Simulation summary

Within MACE-MPA-0 (machine-learned potential), monoclinic intermetallic Fe3Ni2 (space group C2/m, monoclinic) (remark: without LO-TO splitting) is found to have a highest phonon wavenumber at q = 0 (without LO–TO splitting) of 254 cm-1.
Within PET-MAD-S 1.6 (machine-learned potential), Pt2GeSi (space group Pmc21) (remark: without LO-TO splitting) is found to have a highest phonon wavenumber at q = 0 (without LO–TO splitting) of 360 cm-1.
Ta2VC3 (space group P-3m1) was studied in MACE-MPA-0 (machine-learned potential) (remark: without LO-TO splitting), where its highest phonon wavenumber at q = 0 (without LO–TO splitting) equals 634 cm-1.
RuPdSi4 (space group R-3m) was studied in PET-OMat-S (machine-learned potential) (remark: without LO-TO splitting), where its highest phonon wavenumber at q = 0 (without LO–TO splitting) equals 340 cm-1.
rhombohedral indium gallium phosphide (InGa4P5) (space group R3m, rhombohedral) was studied in MACE-MPA-0 (machine-learned potential) (remark: without LO-TO splitting), where its highest phonon wavenumber at q = 0 (without LO–TO splitting) equals 362 cm-1.
Within MEAM (force field), orthorhombic intermetallic Mn2Fe3 (space group Immm, orthorhombic) (remark: without LO-TO splitting) is found to have a highest phonon wavenumber at q = 0 (without LO–TO splitting) of 216 cm-1.
monoclinic hafnium zirconium nitride (HfZr5N6) (space group C2/m, monoclinic) was studied in PET-OMAD-S (machine-learned potential) (remark: without LO-TO splitting), where its highest phonon wavenumber at q = 0 (without LO–TO splitting) equals 538 cm-1.
Within PET-MAD-S 1.6 (machine-learned potential), tetragonal Mg2SnSiN4 (space group I-4, tetragonal) (remark: without LO-TO splitting) is found to have a highest phonon wavenumber at q = 0 (without LO–TO splitting) of 785 cm-1.